First-principles data

Within LDA, Pb$_{2}$STe (R3m, #160) (R3m ordered phase, 38% dissimilar pairs) (remark: doubtful: it includes the strain energy of another functional's geometry) is found to have a relative energy vs. the R-3m ordering with 25% heteroatomic pairs of -0.424 meV atom⁻¹.